DFT results

AuFr5Br4 (space group No. 139), (100) facet, 10.3 Å thick layer by DFT-HSE06 → theoretical energy gap 3.05 eV